Simulation summary

formula & system & functional & remark & result \\
\hline
layered hexagonal Al$_{0.75}$Sc$_{0.25}$N (layers constrained to be planar) co-doped with 4.17% Hf on the cation sublattice and 4.17% C on the anion sublattice & zero pressure, one Al$_{34}$Sc$_{12}$Hf$_2$C$_2$N$_{46}$ SQS & r²SCAN & not checked against measurements & cell length a 3.415 Å; cell length c 4.318 Å \\
polar orthorhombic (Pca21) HfO2 with Y on 9.38% of the cation sites and V on 9.38% of the cation sites & stress-free, one quasi-random Hf26Y3V3O64 cell & LDA & not checked against measurements & cell length a 5.221 Å; lattice constant b 4.972 Å; cell length c 5.021 Å \\
ZnO with 8.33% cation-site Cd doping in the layered-hexagonal (h-BN-type) phase, layers held planar & in-plane lattice fixed to that of wurtzite (0001) at 0% biaxial strain, one Zn$_{44}$Cd$_4$O$_{48}$ special quasirandom structure & r2SCAN+rVV10 & not checked against measurements & cell length a 3.257 Å; cell length c 4.809 Å \\
Na/Y co-doped rocksalt ZnO with 8.33% Na and 8.33% Y on the cation sites & zero pressure, one Zn$_{40}$Na$_4$Y$_4$O$_{48}$ SQS & GGA-PBEsol & not checked against measurements & cell length a 4.343 Å \\
vacancy-compensated Ca-substituted B1-AlN (dopant cation fraction 12.5%, 4.17% of N sites empty) & zero pressure, one Al$_{42}$Ca$_6$N$_{46}$ SQS & r²SCAN & not checked against measurements & cell length a 4.173 Å \\
Al$_{0.75}$Sc$_{0.25}$N in the flat-layer P6_3/mmc-type hexagonal structure (planarity imposed), cation sites 6.25% occupied by Si and 2.08% vacant for charge neutrality & in-plane lattice fixed to that of wurtzite (0001) at -3% biaxial strain, one Al$_{32}$Sc$_{12}$Si$_3$N$_{48}$ special quasirandom structure & LDA & not checked against measurements & cell length a 3.098 Å; cell length c 4.606 Å \\
rock salt AlN with P on 2.08% of the anion sites & unstrained Al$_{48}$PN$_{47}$ supercell & LDA & not checked against measurements & cell length a 4.038 Å \\
AlN in the flat-layer P6_3/mmc-type hexagonal structure (planarity imposed), cation sites 6.25% occupied by Si and 2.08% vacant for charge neutrality & in-plane lattice fixed to that of wurtzite (0001) at 0% biaxial strain, one Al$_{44}$Si$_3$N$_{48}$ special quasirandom structure & GGA-PBEsol & not checked against measurements & cell length a 3.104 Å; cell length c 4.419 Å \\
ZB Al$_{0.75}$Sc$_{0.25}$N containing 8.33% magnesium and 8.33% silicon (cation basis) & zero pressure, one Al$_{28}$Sc$_{12}$Si$_4$Mg$_4$N$_{48}$ SQS & LDA & not checked against measurements & cell length a 4.466 Å \\
rocksalt MgO/ZnO (001) superlattice & 3/1 cation-layer repeat, stress σ = 0, SG P4/mmm, axes a$_{pc}$ ≤ b$_{pc}$ & LDA & not checked against measurements & a-axis length 4.179 Å; lattice parameter b 4.179 Å; unit-cell dimension c 4.173 Å; volume per f.u. 18.22 Å3 \\
rutile TiO$_2$ with 2 Ti replaced by Al and 1 oxygen vacancy in a supercell of 8 formula units & lowest-energy ordering sampled, (101) thin film, 50% of the misfit with IrO$_2$ accommodated elastically, P1 structure, undistorted rutile axes & GGA-PBEsol & not checked against measurements; the film keeps a shear from its dopants' order & a-axis length 4.573 Å; lattice parameter b 4.511 Å; unit-cell dimension c 2.951 Å \\
anatase cell of 16 TiO$_2$ units with scandium replacing 1 of the titanium atoms and 1 Li in the interstices & zero-stress geometry, most favorable configuration found, SG Pmm2, directions from the ideal anatase cell, a ≤ b & r2SCAN+rVV10 & not checked against measurements & a-axis length 3.799 Å; lattice parameter b 3.813 Å; unit-cell dimension c 9.507 Å; volume per f.u. 34.43 Å3 \\
Li/P co-doped rocksalt AlN with 16.7% Li and 16.7% P on the cation sites & zero pressure, one Al$_{32}$Li$_8$P$_8$N$_{48}$ SQS & GGA-PBEsol & not checked against measurements & cell length a 4.066 Å \\